Computed values

Compound, Symmetry, Case, Theory, Remark, Result
Sr3TeSe2, P-3m1, p-type carriers, r²SCAN+SOC, -, thermopower at 600 K for a doping level of 1e+18 cm⁻³ 542 uV/K; thermopower at 600 K for a doping level of 1e+19 cm⁻³ 346 uV/K; thermopower at 600 K for a doping level of 1e+20 cm⁻³ 167 uV/K; thermopower at 600 K for a doping level of 1e+21 cm⁻³ 61 uV/K
AgBO2, Cc, conduction electrons, HSE06+SOC, -, thermopower at 600 K for a doping level of 1e+18 cm⁻³ -564 uV/K; thermopower at 600 K for a doping level of 1e+19 cm⁻³ -367 uV/K; thermopower at 600 K for a doping level of 1e+20 cm⁻³ -180 uV/K; thermopower at 600 K for a doping level of 1e+21 cm⁻³ -52 uV/K
ordered CuBSe1.5S0.5, C2, p-type carriers, HSE06+SOC, -, thermopower at 600 K for a doping level of 1e+18 cm⁻³ 532 uV/K; thermopower at 600 K for a doping level of 1e+19 cm⁻³ 338 uV/K; thermopower at 600 K for a doping level of 1e+20 cm⁻³ 169 uV/K; thermopower at 600 K for a doping level of 1e+21 cm⁻³ 94 uV/K
Cs2Al2Si3O10, Fdd2, p-type carriers, r²SCAN+SOC, -, thermopower at 600 K for a doping level of 1e+18 cm⁻³ 750 uV/K; thermopower at 600 K for a doping level of 1e+19 cm⁻³ 551 uV/K; thermopower at 600 K for a doping level of 1e+20 cm⁻³ 353 uV/K; thermopower at 600 K for a doping level of 1e+21 cm⁻³ 156 uV/K
cubic perovskite SrGeO3, -, p-type carriers, HSE06+SOC, -, thermopower at 600 K for a doping level of 1e+18 cm⁻³ 787 uV/K; thermopower at 600 K for a doping level of 1e+19 cm⁻³ 589 uV/K; thermopower at 600 K for a doping level of 1e+20 cm⁻³ 391 uV/K; thermopower at 600 K for a doping level of 1e+21 cm⁻³ 200 uV/K
SrGeTeO6, P312, electrons, HSE06+SOC, -, thermopower at 600 K for a doping level of 1e+18 cm⁻³ -487 uV/K; thermopower at 600 K for a doping level of 1e+19 cm⁻³ -292 uV/K; thermopower at 600 K for a doping level of 1e+20 cm⁻³ -120 uV/K
Sr2VN3, Cmce, conduction electrons, r²SCAN+SOC, -, thermopower at 600 K for a doping level of 1e+18 cm⁻³ -608 uV/K; thermopower at 600 K for a doping level of 1e+19 cm⁻³ -411 uV/K; thermopower at 600 K for a doping level of 1e+20 cm⁻³ -221 uV/K; thermopower at 600 K for a doping level of 1e+21 cm⁻³ -73 uV/K
Ca5(PO4)3F, P63/m, holes, HSE06+SOC, "The holes are so heavy that they may hop rather than move in bands, which the calculation assumes", thermopower at 600 K for a doping level of 1e+18 cm⁻³ 810 uV/K; thermopower at 600 K for a doping level of 1e+19 cm⁻³ 612 uV/K; thermopower at 600 K for a doping level of 1e+20 cm⁻³ 414 uV/K; thermopower at 600 K for a doping level of 1e+21 cm⁻³ 219 uV/K
ordered Mg0.5Hg0.5Te, P-4m2, conduction electrons, HSE06+SOC, -, thermopower at 600 K for a doping level of 1e+18 cm⁻³ -306 uV/K; thermopower at 600 K for a doping level of 1e+19 cm⁻³ -135 uV/K; thermopower at 600 K for a doping level of 1e+20 cm⁻³ -73 uV/K
PdGeS, Pca2_1, conduction electrons, r²SCAN+SOC, "The undoped crystal's own electrons and holes change the coefficient by 10 μV/K or more up to 10¹⁹ per cm³ at 600 K and up to 10²⁰ at 900 K, and the second set's often at heavier doping and lower temperature too. Those values hang on the gap, and on giving electrons and holes the same relaxation time. r2SCAN usually makes a gap too narrow. HSE06 gives these bands a gap of 0.46 eV", thermopower at 600 K for a doping level of 1e+18 cm⁻³ -163 uV/K; thermopower at 600 K for a doping level of 1e+19 cm⁻³ -255 uV/K; thermopower at 600 K for a doping level of 1e+20 cm⁻³ -141 uV/K; thermopower at 600 K for a doping level of 1e+21 cm⁻³ -70 uV/K
Ti2Pt2InBi, I-42d, holes, r²SCAN+SOC, "The undoped crystal's own electrons and holes change the coefficient by 10 μV/K or more up to 10¹⁸ per cm³ at 600 K and up to 10¹⁹ at 900 K, and the second set's often at heavier doping and lower temperature too. Those values hang on the gap, and on giving electrons and holes the same relaxation time", thermopower at 600 K for a doping level of 1e+18 cm⁻³ 644 uV/K; thermopower at 600 K for a doping level of 1e+19 cm⁻³ 506 uV/K; thermopower at 600 K for a doping level of 1e+20 cm⁻³ 310 uV/K; thermopower at 600 K for a doping level of 1e+21 cm⁻³ 128 uV/K
Sc2TeS2, Immm, p-type carriers, HSE06+SOC, -, thermopower at 600 K for a doping level of 1e+18 cm⁻³ 475 uV/K; thermopower at 600 K for a doping level of 1e+19 cm⁻³ 282 uV/K; thermopower at 600 K for a doping level of 1e+20 cm⁻³ 127 uV/K; thermopower at 600 K for a doping level of 1e+21 cm⁻³ 71 uV/K
ordered W0.75Mo0.25Te0.5Se1.5, P-6m2, conduction electrons, r²SCAN+SOC, "The undoped crystal's own electrons and holes change the coefficient by 10 μV/K or more up to 10¹⁹ per cm³ at 900 K, and the second set's often at heavier doping and lower temperature too. Those values hang on the gap, and on giving electrons and holes the same relaxation time. r2SCAN usually makes a gap too narrow. HSE06 gives these bands a gap of 1.08 eV", thermopower at 600 K for a doping level of 1e+18 cm⁻³ -672 uV/K; thermopower at 600 K for a doping level of 1e+19 cm⁻³ -482 uV/K; thermopower at 600 K for a doping level of 1e+20 cm⁻³ -286 uV/K; thermopower at 600 K for a doping level of 1e+21 cm⁻³ -109 uV/K
6H-perovskite Ba3ZnSb2O9, -, p-type carriers, r²SCAN+SOC, -, thermopower at 600 K for a doping level of 1e+18 cm⁻³ 791 uV/K; thermopower at 600 K for a doping level of 1e+19 cm⁻³ 593 uV/K; thermopower at 600 K for a doping level of 1e+20 cm⁻³ 395 uV/K; thermopower at 600 K for a doping level of 1e+21 cm⁻³ 200 uV/K
Ag3Bi3SnSe8, R-3m, p-type carriers, r²SCAN+SOC, "The undoped crystal's own electrons and holes change the coefficient by 10 μV/K or more up to 10¹⁹ per cm³ at 300 K, up to 10²⁰ at 600 K and up to 10²⁰ at 900 K, and the second set's often at heavier doping and lower temperature too. Those values hang on the gap, and on giving electrons and holes the same relaxation time. r2SCAN usually makes a gap too narrow. HSE06 gives these bands a gap of 0.45 eV", thermopower at 600 K for a doping level of 1e+18 cm⁻³ 104 uV/K; thermopower at 600 K for a doping level of 1e+19 cm⁻³ 148 uV/K; thermopower at 600 K for a doping level of 1e+20 cm⁻³ 214 uV/K; thermopower at 600 K for a doping level of 1e+21 cm⁻³ 110 uV/K
Ga2S3, I4_1md, conduction electrons, HSE06+SOC, -, thermopower at 600 K for a doping level of 1e+18 cm⁻³ -589 uV/K; thermopower at 600 K for a doping level of 1e+19 cm⁻³ -396 uV/K; thermopower at 600 K for a doping level of 1e+20 cm⁻³ -223 uV/K; thermopower at 600 K for a doping level of 1e+21 cm⁻³ -85 uV/K
Sn2Nb2O7, C2/m, electrons, r²SCAN+SOC, -, thermopower at 600 K for a doping level of 1e+18 cm⁻³ -744 uV/K; thermopower at 600 K for a doping level of 1e+19 cm⁻³ -546 uV/K; thermopower at 600 K for a doping level of 1e+20 cm⁻³ -351 uV/K; thermopower at 600 K for a doping level of 1e+21 cm⁻³ -174 uV/K
Ca3N2, C2/m, conduction electrons, HSE06+SOC, -, thermopower at 600 K for a doping level of 1e+18 cm⁻³ -429 uV/K; thermopower at 600 K for a doping level of 1e+19 cm⁻³ -236 uV/K; thermopower at 600 K for a doping level of 1e+20 cm⁻³ -88 uV/K
Bi2SeS2, Immm, electrons, r²SCAN+SOC, "The undoped crystal's own electrons and holes change the coefficient by 10 μV/K or more up to 10¹⁹ per cm³ at 600 K and up to 10¹⁹ at 900 K, and the second set's often at heavier doping and lower temperature too. Those values hang on the gap, and on giving electrons and holes the same relaxation time. r2SCAN usually makes a gap too narrow. HSE06 gives these bands a gap of 0.41 eV", thermopower at 600 K for a doping level of 1e+18 cm⁻³ -142 uV/K; thermopower at 600 K for a doping level of 1e+19 cm⁻³ -304 uV/K; thermopower at 600 K for a doping level of 1e+20 cm⁻³ -157 uV/K; thermopower at 600 K for a doping level of 1e+21 cm⁻³ -56 uV/K
Ag2MgSnSe4, I-42m, p-type carriers, HSE06+SOC, -, thermopower at 600 K for a doping level of 1e+18 cm⁻³ 627 uV/K; thermopower at 600 K for a doping level of 1e+19 cm⁻³ 431 uV/K; thermopower at 600 K for a doping level of 1e+20 cm⁻³ 250 uV/K; thermopower at 600 K for a doping level of 1e+21 cm⁻³ 119 uV/K
α-TiNBr, Pmmn, p-type carriers, r²SCAN+SOC, "The undoped crystal's own electrons and holes change the coefficient by 10 μV/K or more up to 10¹⁸ per cm³ at 900 K, and the second set's often at heavier doping and lower temperature too. Those values hang on the gap, and on giving electrons and holes the same relaxation time. r2SCAN usually makes a gap too narrow. HSE06 gives these bands a gap of 1.61 eV", thermopower at 600 K for a doping level of 1e+18 cm⁻³ 538 uV/K; thermopower at 600 K for a doping level of 1e+19 cm⁻³ 341 uV/K; thermopower at 600 K for a doping level of 1e+20 cm⁻³ 150 uV/K; thermopower at 600 K for a doping level of 1e+21 cm⁻³ 49 uV/K
Ba5Bi2OSe, P4/mmm, p-type carriers, r²SCAN+SOC, "The undoped crystal's own electrons and holes change the coefficient by 10 μV/K or more up to 10¹⁸ per cm³ at 600 K and up to 10¹⁹ at 900 K, and the second set's often at heavier doping and lower temperature too. Those values hang on the gap, and on giving electrons and holes the same relaxation time. r2SCAN usually makes a gap too narrow. HSE06 gives these bands a gap of 0.44 eV", thermopower at 600 K for a doping level of 1e+18 cm⁻³ 237 uV/K; thermopower at 600 K for a doping level of 1e+19 cm⁻³ 218 uV/K; thermopower at 600 K for a doping level of 1e+20 cm⁻³ 65 uV/K
Pt2Sc2O7, Fd-3m, holes, HSE06+SOC, -, thermopower at 600 K for a doping level of 1e+18 cm⁻³ 809 uV/K; thermopower at 600 K for a doping level of 1e+19 cm⁻³ 610 uV/K; thermopower at 600 K for a doping level of 1e+20 cm⁻³ 412 uV/K; thermopower at 600 K for a doping level of 1e+21 cm⁻³ 214 uV/K
ScF3, P6/mmm, conduction electrons, r²SCAN+SOC, -, thermopower at 600 K for a doping level of 1e+18 cm⁻³ -777 uV/K; thermopower at 600 K for a doping level of 1e+19 cm⁻³ -578 uV/K; thermopower at 600 K for a doping level of 1e+20 cm⁻³ -380 uV/K; thermopower at 600 K for a doping level of 1e+21 cm⁻³ -185 uV/K